Simulation summary

CaMgTe2 (P3m1) by r2SCAN+rVV10 → calculated density 3.98 g/cm³, formation energy ΔEcp relative to the most competing phases 115 meV atom⁻¹, cohesion energy 3.62 eV atom⁻¹
GdBeB (P63/mmc) by r²SCAN → formation energy from the elements -0.2 eV atom⁻¹
La2TmMg (P4/mmm) by PBE → cell volume per atom 32 Å3/atom
LiCa3VO5 (C2) by r2SCAN+U → computed min. direct gap 1.58 eV
NaBa2CuO4 (I4/mmm), species: H2O by r²SCAN → energy released on H2O uptake 1.46 eV per molecule, H2O mass uptake (step 1) 8.5 %
Li13Co6RuO20 (P2) by r2SCAN+U → formation energy from the elements -1.7 eV atom⁻¹
LaPt3P (P4/nmm) by r²SCAN → formation energy from the elements -1.1 eV atom⁻¹
CsPb2I5 (I4/mcm) by PBE → formation energy from the elements -0.9 eV atom⁻¹